First-principles data

| Crystal | Symmetry | Case | Method | Remark | Result |
|---|---|---|---|---|---|
| Ga₅AlSb₆ | Pmm2, No. 25 | Pb_Al center, 1 out of 4 | r2SCAN-L | doubtful: it includes the strain energy of another functional's geometry | substitution energy E_sub 1.22 eV |
| YFeC | P4₂/mmc, No. 131 | neutral v_Y center, supercell size: 24 atoms | PBEsol+DMFT | - | largest long-lived d-shell local moment in the paramagnetic state 1.833 μ_B; largest instantaneous d-electron local moment 2.330 μ_B |
| CaTi2In4 | I4/mmm | - | HSE03 | - | atomic volume 22.2 Å^3/atom |
| SrSbO2Cl | Cmcm | (100) surface, 8.5 Å film | GGA-PBEsol | - | ionisation energy 5.91 eV |
| Co10MoWSi8 | I4/mmm | - | GGA-PBEsol | - | atomic volume 10.8 Å^3/atom |
| ordered PtSSe₀.₂₅Te₀.₇₅ | Cm, No. 8 | As_S center (site 1 of 3), 1 out of 12 | vdW-DF3-opt1 | doubtful: it includes the strain energy of another functional's geometry | substitution energy E_sub 0.16 eV |
| Pd₃AgSe₆ | R3, No. 146 | Br_Se center (site 1 of 2), 1 out of 24 | N12 | doubtful | density of electronic states g(E) within roughly 0.4 eV on either side of the Fermi level 0.493 states/eV per atom |
| Ba₂Ga₃Al₄Ge | P-4m2, No. 115 | neutral Ga_Al center (site 3 of 3), 40-atom cell, μi = μi(pure element) | MACE-MPA-0 (machine-learned potential) | - | formation enthalpy -0.19 eV |
| GaAlNP | Pmc2₁, No. 26 | S_N center, 1 out of 8 | HSE06 | - | computed max. energy gap near EF 1.102 eV; computed energy separation between the highest filled and lowest empty states 0.000 eV |
| La4SnSbSe2 | P2/m | neutral La vacancy (next to 1 Sb, 3 Se and 2 Sn), 32-atom cell, from the pure elements | LDA | doubtful: it includes the strain energy of another functional's geometry | formation enthalpy 4.08 eV |
| TiAu₂Sn | P4/mmm, No. 123 | neutral v_Ti center, supercell size: 32 atoms | r2SCAN+D3(BJ)+SOC | - | density of electronic states g(E) within roughly 0.4 eV on either side of the Fermi level 0.622 states/eV per atom |
| CaCu₃Ir₄O₁₂ | Im-3, No. 204 | Ga_Cu center, 1 out of 6 | TM | - | density of electronic states g(E) within roughly 0.4 eV on either side of the Fermi level 0.556 states/eV per atom |
| Sc₂PTe₂ | - | sheet | r²SCAN | - | lattice parameter a 3.804 Å; thickness between the outermost atoms 6.868 Å |
| Zr₃Ta₂C₅ | C2/m, No. 12 | (100) surface plane, thickness t = 9.3 Å | GGA-PBEsol | - | density of electronic states g(E) within roughly 0.2 eV on either side of the Fermi level 0.589 states/eV per atom |
| PdGeTe | P2₁3, No. 198 | neutral Ge_Te center, supercell size: 24 atoms | HSE06 | - | density of electronic states g(E) within roughly 0.4 eV on either side of the Fermi level 0.281 states/eV per atom |
| In2Al6As7Sb | P3m1 | Si substituting for Al (site 1 of 6), 1 in 18 | r2SCAN+D3(BJ)-ATM | doubtful | net spin magnetic moment per cell 0.234 μ_B; largest local spin magnetic moment μ_spin 0.046 μ_B |